Computed values

Within RPBE, Σ3 (111)[1$\bar{1}$0] symmetric tilt grain-boundary diffusion of the substitutional Mg–vacancy pair, vacancy on Al sites, in CsCl-type IrAl (remark: not checked against measurements) is found to have a segregation energy from the same defect in bulk IrAl (negative if bound) of 1.40 eV.

diffusion of the Al self-interstitial along the coincidence interface of IrAl(110) with O-terminated α-quartz SiO2(0001) (10:6 coincidence cell, rotation angle 0°, SiO$_{2}$ strained by 1.4% and -0.6%) was studied in DFT-PBEsol (remark: the same calculation in r2SCAN missed its lab check; an idealized interface), where its segregation energy from the same defect in bulk IrAl (negative if bound) equals -10.18 eV.